Calculated properties

CaPbHf₂O₆ [#38], under 2.5 GPa pressure by PBEsol => theoretical band gap Eg 3.14 eV